Computed values

bare GaN (101̄0) substrate, surface Ga atom (bonded to 3 N, and to Br of the adsorbate; 0.1 Å above the adsorbate-free surface's top heavy atom) beside reacted HBr (split into Br (on Ga) and H (on N)), coverage 1.01 × 10¹⁴ cm⁻² / r2SCAN+rVV10 (remark: other products may be lower) / shortest Ga-N bond distance 1.94 Å / distance from Ga to its farthest bonded N neighbor 1.95 Å / r(Ga_surf–Br_ads) 2.32 Å